Formula & Symmetry & System & Theory & Remark & Result \\
\hline
Fe6 P4 Zr1 & #187 & neutral phosphorus vacancy (V_P) (6-fold site), relative to the pure elements, supercell of 33 atoms & r2SCAN & doubtful & defect formation energy 2.20 eV \\
Ga1 S1 & #12 & free-standing 2D crystal, 3-layer slab & rVV10 & doubtful & mh* (harmonic average over directions) 4.150 m₀ \\
(11-20)-oriented F6 Ga1 In1 Mn1 surface & #149 & 8.1 Å thick film & HISS & - & computed electronic band gap 5.14 eV \\
Al1 Na1 Se2 & #140 & - & SevenNet-l3i5 (machine-learned potential) & - & formation enthalpy -1.04 eV per atom \\
Ag2 Cu5 Ni1 Ru4 & #8 & - & r2SCAN & - & average DOS within approximately ±0.4 eV of the Fermi level 1.093 states/eV per atom \\
(10-10)-oriented Gd1 In1 Pt2 surface & #194 & 3.9 Å thick film & HSE06 & - & net spin moment 1.83 μ_B/atom \\
(100)-oriented As1 H1 Rb2 Zn1 surface & #11 & 13.4 Å thick film & r2SCAN+SOC & - & computed min. direct gap 1.785 eV \\
(110)-oriented Ba4 Ca2 Sr3 surface & #12 & 12.5 Å thick film & HISS+SOC & doubtful: it includes the strain energy of another functional's geometry & E_surf 0.35 J m⁻² \\
Bi2 Li4 Sr1 & #166 & - & PBEsol & without LO-TO splitting & highest optical phonon frequency at Γ 367 1/cm \\
Cr8 V1 & #139 & - & r2SCAN & - & atomic volume 11.5 A^3/atom \\
Pd1 Ta1 Te5 & #63 & free-standing 2D crystal, 1-layer & HSE06+D3(BJ) & - & work function φ 4.90 eV \\
(11-20)-oriented hexagonal perovskite CsVCl3 surface & - & 14.4 Å thick film & HSEsol & not the ground state & ionization energy 4.63 eV \\
B20 RuGe & P213 & Co substituting for Ru, 1 in 16 & MACE-MPA-0 (machine-learned potential) & - & energy of substitution 0.24 eV \\
BaBi2O6 & P-31m & (11-20) surface, 5.6 Å film & r2SCAN+D4 & - & E_surf 0.97 J m⁻² \\
MgTl2SnS4 & I-42m & Ti substituting for Sn, 1 in 4 & r2SCAN & - & energy of substitution -2.72 eV \\
(11-20)-oriented As1 Ca2 Cu2 P1 surface & #187 & 6.1 Å thick film & BEEF-vdW & - & electron affinity (EA) 4.07 eV \\
HfNi2As2 & P-3m1 & (11-20) surface, 7.9 Å film & r2SCAN+rVV10 & - & E_surf 1.58 J m⁻² \\
Al7As2Sb5 & Cm & neutral Al vacancy (site 7 of 7), 42-atom cell & r2SCAN & doubtful & net magnetic moment of the simulation cell (spin only) 0.426 Bohr magnetons; max. atomic spin moment ms 0.084 Bohr magnetons \\
Pu2Ni2In & P4/mbm & - & HSE06 & not the ground state & average DOS within approximately ±0.2 eV of the Fermi level 0.491 states/eV per atom; electron spin polarization in an energy window around EF 18.74 %; max. atomic spin moment ms 4.704 Bohr magnetons \\
Co1 Sc1 Si2 Zr1 & #12 & neutral cobalt on the zirconium site (Co_Zr), 30-site supercell & PBEsol & - & average DOS within approximately ±0.4 eV of the Fermi level 0.667 states/eV per atom; electron spin polarization in an energy window around EF -2.69 %; net magnetic moment of the simulation cell (spin only) 0.628 Bohr magnetons; max. atomic spin moment ms 0.746 Bohr magnetons \\
Cu1 Mn2 Ni3 & #123 & - & MACE-MPA-0 (machine-learned potential) & - & atomic volume 12.2 A^3/atom \\
ZrTi2In5 & I4/mmm & (100) surface, 10.6 Å film & r2SCAN & - & average nearest-neighbor distance ⟨dNN⟩ 2.932 Å; separation of the film's two opposite outermost atomic planes 8.993 Å; shortest interatomic distance d_min 2.792 Å \\
Co1 Hf1 Si1 & #129 & - & r2SCAN+rVV10 & - & average DOS within approximately ±0.4 eV of the Fermi level 0.564 states/eV per atom \\
ordered Mg0.5Cd0.5Se & #115 & - & BLYP & - & computed widest DOS gap near the Fermi level EF 1.523 eV; computed HOMO-LUMO energy gap ΔEHL 1.523 eV \\